Computed values

- ordered CoGa0.5Al0.5 [Fm-3m, cubic]: DFT (r2SCAN) formation energy from the elements -0.36 eV per atom
- CsLi2Au4 [P4/mmm, tetragonal]: DFT-PBEsol formation energy from the elements -0.34 eV per atom
- ZrTa2O7 [C2/c, monoclinic]: HSEsol formation energy from the elements -3.18 eV per atom
- MgCd2O3 [C2/m, monoclinic]: DFT (r2SCAN) formation energy from the elements -1.77 eV per atom
- SrZrB2S6 [R-3, rhombohedral]: DFT (r2SCAN) formation energy from the elements -1.21 eV per atom
- Sc2CO [R-3m, rhombohedral]: DFT (r2SCAN) formation energy from the elements -2.13 eV per atom
- Sc2Hf7N10 [P-1]: DFT (r2SCAN) formation energy from the elements -2.01 eV per atom
- CsSnTe2 [P-1, triclinic]: r²SCAN+rVV10 formation energy from the elements -0.69 eV per atom
- GaAl5Sb4As2 [P-4m2]: r²SCAN+rVV10 formation energy from the elements -0.33 eV per atom
- CsGaSe3 [P2_1/c, monoclinic]: r²SCAN+rVV10 formation energy from the elements -0.94 eV per atom
- Co21Cu6Al23Si4 [P-43m, cubic]: DFT (r2SCAN) formation energy from the elements -0.43 eV per atom
- PbBiCuO2Se [P4/nmm, tetragonal]: r²SCAN+rVV10 formation energy from the elements -0.93 eV per atom
- ZrMo2O8 [P4/nnc, tetragonal]: DFT (r2SCAN) formation energy from the elements -2.52 eV per atom
- MgW2N4 [R-3m, rhombohedral]: r²SCAN+rVV10 formation energy from the elements -0.52 eV per atom
- Ba2Sc6Te9 [P-62m, hexagonal]: DFT (r2SCAN) formation energy from the elements -1.54 eV per atom
- Y5MnSi3 [Pbcm]: DFT (r2SCAN) formation energy from the elements -0.53 eV per atom